Crystal  System  Method  Remark  Result
m-HfO2  vanadium substitutional on Hf, q = +1  r2SCAN  -  mean Bader charge per atom for 2 O atoms lying 1.8 Å from the defect center -1.09 e; average Bader charge of 2 O atoms 2.0 Å from the defect center (lower-valued of 2 types at that distance) -1.25 e; net Bader charge of one oxygen atom located 2.0 Å from the center of the defect, for the higher-valued of 2 kinds of site there -1.18 e; mean Bader charge per atom for 2 O atoms lying 2.4 Å from the defect center -1.30 e; QTAIM charge of a single Hf atom 3.2 Å away from the defect centre 2.65 e; mean Bader charge per atom for 2 Hf atoms lying 3.4 Å from the defect center 2.66 e
C2 dissociation (C2* → 2 C*) on the mixed N/Ti termination of TiN(100)  -  r2SCAN+rVV10//rev-vdW-DF2  not checked against measurements  reaction energy relative to isolated adsorbed species, without coadsorbate interactions 1.13 eV